Calculations on a surface Hf atom (bonded to 4 F and 4 O; 2.2 Å below the adsorbate-free surface's top heavy atom) beside intact adsorbed HCOOH on fluorinated monoclinic HfO2(-111), with 18.3 F per nm² (coverage 0.76 per nm²) with r2SCAN ΔSCF on r2SCAN+rVV10 geometries (remark: its lab check passed, but had no case like this; the surface is metastable, as it has a lower form; a bond of the surface opens; less sure for a transition metal in a compound) yield a core-level Hf 4f7/2 binding-energy shift (relative to the substrate's own line) of 0.96 eV, an initial-state part of the Hf 4f7/2 shift (relative to the substrate's own line) of 0.60 eV and a final-state (screening) part of the Hf 4f7/2 shift (relative to the substrate's own line) of 0.36 eV.
Calculations on a Hf atom (in F4Hf; bonded to 4 F, and to Cl of the surface) of reacted HfF4 (turned into ClF4Hf (with Cl from the slab, on Si)) on silicon (100) surface in the 2×1 reconstruction with one chlorine atom bonded to each dimer atom (adsorbed at an areal density of 0.85/nm²) with HSE06 ΔSCF on r2SCAN+rVV10 geometries (remark: not checked against measurements; other products may be lower; less sure, as electrons probably drifted into a level that the hole pulls down; less sure for a transition metal in a compound) yield a core-level Hf 4f7/2 binding-energy shift (relative to Hf bonded to 4 F in gaseous HfF4) of -2.28 eV.
Calculations on a Hf atom (in C9H16HfN2; bonded to 2 N and 5 C, and to O of the surface) of the adsorbed product of the step O-Hf(C5H5)(NMe2)2* + H → O-Hf(C5H5)(NMe2)(NMeCH2)* + H2 (earlier: HfCp(NMe2)3 binds at O-H and loses NMe2 as HNMe2) on (101)-oriented α-cristobalite SiO2 with a single-silanol surface concentration of 4.9 × 10¹⁴ cm⁻² (adsorbed at an areal density of 0.61/nm²) with PBEsol ΔSCF on r2SCAN+rVV10 geometries (remark: not checked against measurements; the product may have lower forms; less sure for a transition metal in a compound) yield a core-level Hf 4f7/2 binding-energy shift (relative to Hf bonded to 3 N and 5 C in gaseous HfCp(NMe2)3) of 0.73 eV.
With PBEsol ΔSCF on r2SCAN+rVV10 geometries, we obtain for a Hf atom (bonded to 4 F, and to 3 O of the surface) of intact adsorbed HfF4 on hydroxylated α-Al2O3(0001), with 15.3 bridging OH per nm² (coverage 0.73 per nm²) (remark: not checked against measurements; less sure for a transition metal in a compound) a core-level Hf 4f7/2 binding-energy shift (relative to Hf bonded to 4 F in gaseous HfF4) of -4.40 eV.